HSE gives Hg2TaNbO6 (P3) a net spin moment of 0.00 μ_B/atom. r2SCAN+rVV10 predicts that a TlHg3Cd3GeSb3Se12(11-20) slab (R3) (remark: may be polar) has a surface formation energy of 0.51 J/m². r2SCAN+U predicts that PbCoSiO4 (P2_1) has a heat of formation of -2.11 eV atom⁻¹. r²SCAN predicts that a HgBe2Te3(100) slab (Imm2) has a surface formation energy of 0.31 J/m². r2SCAN+rVV10 predicts that La4Si3 (I-43d) has a mass per unit volume of 5.27 g/cc, a crystal binding energy relative to isolated atoms of 5.24 eV atom⁻¹ and an electronic DOS g(EF) of 0.031 per eV per atom. r²SCAN gives Hf2CBi (R-3m) a net spin moment of 0.00 μ_B/atom. r²SCAN predicts that RbBa3O2 (Pmmn) has a V/N of 49.8 Å³ per atom. strained cells' stresses (r2SCAN) predicts that OsSi2 (Cmce) (temperature: 900, bands: hse06, carriers: electrons, doping: 19) has a P-wave modulus (AMSET input) of 401 GPa.